compound	space group	system	method	(PF/τ)_max (300 K) [×10¹⁰ W/(m K² s)]	(PF/τ)_max (600 K) [×10¹⁰ W/(m K² s)]	(PF/τ)_max (900 K) [×10¹⁰ W/(m K² s)]
Ba3Y2O6	I4/mmm, tetragonal	electrons	HSE06+SOC	5.6	11	17